ordered Sr₀.₅Ca₀.₅ZnSi (#164), neutral native Si interstitial (Siᵢ), 24-atom cell, μi = μi(pure element) by DFT-PBEsol -> formation energy 1.94 eV
Ca5Cu2Cd (Fmmm), Li substituting for Cd, 1 in 4 by DFT-PBEsol -> substitution energy 0.91 eV
Mg2MnSe3 (Imm2) by DFT-PBEsol (remark: not the ground state) -> formation energy -0.89 eV/atom
ordered Hg₀.₆Zn₀.₄Se (#8), Ag at the Hg position (Ag_Hg) (site 2 of 3), 1/9 substitution by DFT-PBEsol (remark: doubtful) -> net spin moment of the cell 0.448 μB, largest spin moment on one atom 0.045 μB
MgPt₂ (#141), Zn at the Mg position (Zn_Mg), 1/8 substitution by DFT-r2SCAN -> density of states within about 0.4 eV of the Fermi level 0.429 states/eV per atom
BMg₂N₃Zn (#194) by DFT-PBEsol -> bulk modulus 116 GPa
Ni₂P₃V (#26) by DFT-r2SCAN -> calculated band gap 0.00 eV
C₃Nb₄V₂ (101̄0) (#157), thickness t = 4.6 Å by DFT-PBEsol -> surface energy 3.26 J/m2
GaIr₃La₂ (#166), neutral La vacancy (V_La), 24-atom simulation cell by DFT-HSE06 -> density of states within about 0.4 eV of the Fermi level 0.415 states/eV per atom
Au3Ag3Ga (P63/m) by DFT-HSE06 -> calculated band gap 0.00 eV
WZn₃Zr₄ (#123) by HSEsol -> calculated band gap 0.00 eV
O₅PW (#15), F at the O position (F_O) (site 2 of 3), 1/20 substitution by WC (remark: doubtful: it includes the strain energy of another functional's geometry) -> substitution energy 1.19 eV
Al₆InSb₇ (#160), neutral Al vacancy (V_Al) (site 6 of 6), 42-atom simulation cell by DFT (LDA) (remark: doubtful: the moment doesn't fit the electron count, so bands are partly filled on this k-mesh) -> net spin moment of the cell 0.785 μB, largest spin moment on one atom 0.208 μB
InPt₂Sc (110) (#123), thickness t = 21.9 Å by DFT-r2SCAN -> work function 4.29 eV
Br₂HfI₄Tl₂ (#12) by PET-MAD-S 1.6 (machine-learned potential) -> volume 38.0 Å³/atom
Ge₂Li₄N₆Sr₃ (#12), neutral Ge vacancy (V_Ge), 45-atom simulation cell by DFT-r2SCAN -> net spin moment of the cell 3.966 μB, largest spin moment on one atom 0.826 μB
RbAgF2 (R-3m) by PBEsol+D3 (remark: doubtful: it includes the strain energy of another functional's geometry) -> formation energy -1.73 eV/atom
NTeTi₃ (#63) by r2SCAN+SOC -> density of states within about 0.4 eV of the Fermi level 0.680 states/eV per atom
Cu₃Pt₄Sn (#139) by BLYP -> density of states within about 0.4 eV of the Fermi level 0.352 states/eV per atom
Pd₂Ta (#139) by DFT-PBEsol -> lowest optical phonon at the zone centre (negative if imaginary) 128.6 cm⁻¹
Ca₂FN (001) (#227), thickness t = 4.9 Å by DFT-HSE06 -> electron affinity 1.43 eV
Co₂RhSc₃ (101) (#123), thickness t = 8.9 Å by DFT-HSE06 -> largest spin moment on one atom 1.632 μB
Rb2NbCl6 (Fm-3m), Te substituting for Cl, 1 in 24 by r2SCAN+SOC -> density of states within about 0.4 eV of the Fermi level 0.691 states/eV per atom
BaO₂Zn (100) (#33), thickness t = 15.8 Å by DFT (LDA) -> ionization potential 3.18 eV
NiSSb (001) (#198), thickness t = 11.7 Å by DFT-r2SCAN -> work function 4.79 eV
BaPbMgN6Ge6O6 (R3) by revTPSS (remark: doubtful: it includes the strain energy of another functional's geometry) -> energy of mixing from Ba2MgN6Ge6O6 and Pb2MgN6Ge6O6 in the R-3 structure 3.172 meV/atom
Cu₄Sc₃Y (#123), Ta at the Sc position (Ta_Sc) (site 3 of 3), 1/12 substitution by PET-OMat-S (machine-learned potential) -> substitution energy 1.29 eV
Ga₂SeTe₂ (#9), P at the Se position (P_Se), 1/6 substitution by DFT (LDA) (remark: doubtful: it includes the strain energy of another functional's geometry) -> substitution energy 1.70 eV
ordered Hf₀.₅Ti₀.₅NiSi (112̄0) (#160), thickness t = 9.9 Å by GAM -> surface energy 2.31 J/m2
Y4Ir7Ge6 (Im-3m), neutral Ir-on-Y antisite, 34-atom cell, from the pure elements by DFT-HSE06 (remark: doubtful: it includes the strain energy of another functional's geometry) -> formation energy 4.73 eV
Ag₂AuC₆Na₃ (#12) by PET-OMat-S (machine-learned potential) -> volume 19.0 Å³/atom
Fe3Sn (P63/mmc) by DFT-r2SCAN -> density of states within about 0.4 eV of the Fermi level 0.516 states/eV per atom, spin polarisation near the Fermi level -25.71 %, largest spin moment on one atom 2.598 μB [experimental value: ordered moment 2.27 μB (D0_19, for Fe, 77 K)]